Simulation summary

formula & space group & system & method & result \\
\hline
monoclinic RuAsSe(010) surface & P2_1/c & - & r2SCAN+rVV10 & surface energy 1.45 J/m^2 \\
YMg5Zr4 & Cmmm & (010) surface & r2SCAN & surface energy 0.87 J/m^2 \\
rhombohedral magnesium aluminum telluride (MgAl2Te4) & R-3m & - & r2SCAN+rVV10 & V/N 30.9 Å^3/atom \\
orthorhombic InSiAs & Imm2 & - & r2SCAN+rVV10 & phononic thermal conductivity κph parallel to the crystallographic a axis at 300 K from the BTE at the r2SCAN level 22.25 W/(m·K); lattice contribution to the thermal conductivity along b at 300 K (Boltzmann transport, r2SCAN meta-GGA) 14.40 W/(m·K); r2SCAN BTE lattice thermal conductivity along c at 300 K 17.17 W/(m·K); phonon MFP at 50% of cumulative κL at 300 K from the Boltzmann transport equation with r2SCAN 219.8 nm; directionally averaged lattice thermal conductivity κl at 300 K for a monoisotopic composition (Peierls–Boltzmann equation, r2SCAN) 18.05 W/(m·K); r2SCAN+rVV10 four-phonon scattering fraction for heat-carrying modes at 300 K 14 % \\
orthorhombic erbium gallium silicide (Er2GaSi) & Pmc2_1 & - & r2SCAN+rVV10 & incompressibility 91 GPa \\
Cu4AgSn & F-43m & - & r2SCAN, at 300 K with vibrations & V(300 K) from r2SCAN with phonon contributions 14.45 Å^3/atom \\
tetragonal AgPb2Mg2V3O12 & I4_1/acd & - & r2SCAN+U & shear modulus 45 GPa; Young's modulus E 117 GPa \\
HfNb4Mo & P4/mmm & - & PBEsol & net spin moment 0.00 μB/atom \\
Cd2Sn2Sb3P & C2 & - & HSE06 & computed Eg 0.35 eV \\
trigonal CaAs2O6 & P-31m & temperature: 300 & r2SCAN+rVV10 & r2SCAN BTE lattice thermal conductivity along c at 300 K 8.85 W/(m·K) \\
trigonal yttrium thorium hydride (YTh2H6) & P-3m1 & - & PBEsol & V/N 12.7 Å^3/atom \\
tetragonal calcium palladium oxide (CaPdO2) & P4/mmm & - & r2SCAN+rVV10 & incompressibility 138 GPa \\
rhombohedral PdPt3Si4S4 & R3 & - & r2SCAN+rVV10 & incompressibility 157 GPa \\
hexagonal Nb2BSe(0001) surface & P6_3/mmc & - & r2SCAN & surface energy 1.17 J/m^2 \\
orthorhombic ZnTa2O6 & - & - & r2SCANh & ε∞ 4.43; lowest Γ-point optical vibrational wavenumber 57 1/cm; max. Gamma-point phonon frequency (incl. LO/TO splitting) 910 1/cm \\
triclinic bismuth zirconium titanium oxide (Bi8Zr3Ti5O28) & P1 & (011) face & r2SCAN & surface energy 0.87 J/m^2 \\